| formula | case | method | remark | segregation energy at the most stable site, relative to a substitutional site in bulk Ir (negative = favorable segregation) [eV] |
|---|---|---|---|---|
| aluminum at the coincidence-lattice interface of iridium (111) with the tantalum-terminated (0001) face of WC-type TaN | Γ = 1/1.02 atoms/nm², 16:13 interface supercell, twisted by 13.9°, TaN lattice strained 2.7% and 2.7% | RPBE | not checked against measurements; an idealized interface, with no sites tried inside the TaN | -0.08 |